Simulation summary

compound & symmetry & theory & heat of formation [eV per atom] \\
\hline
Rb$_{3}$Sb$_{2}$Cl$_{9}$ & P$\bar{3}$m1 & r2SCAN+rVV10 & -1.65 \\
KGa$_{2}$Sn$_{2}$ intermetallic & I4/mmm & r2SCAN & -0.18 \\
nickel manganese oxide Ni$_{4}$MnO$_{5}$ & R$\bar{3}$m & r2SCAN+U & -1.38 \\
silver cadmium phosphide AgCd$_{4}$P$_{3}$ & P4/mmm & r2SCAN & -0.02 \\
CuIn$_{2}$Si$_{2}$As$_{5}$ & P1 & HSE06 & -0.19 \\
Lu$_{2}$Pt intermetallic & I4/mmm & r2SCAN & -0.87 \\
AgIn$_{2}$Te$_{3}$I & P1 & r2SCAN+rVV10 & -0.37 \\
rubidium potassium tantalum oxide RbKTa$_{2}$O$_{6}$ & P4/mmm & r2SCAN & -2.88 \\
K$_{4}$Sr$_{2}$Sb$_{2}$O & I4/mmm & r2SCAN & -1.19 \\
Zn(SeCN)2 & I-4 & r2SCAN & 0.11 \\
Rh$_{3}$Tl$_{2}$Pb intermetallic & P6/mmm & PBEsol & -0.01 \\
InAlTe2 & I4/mcm & rev-vdW-DF2 & -0.40 \\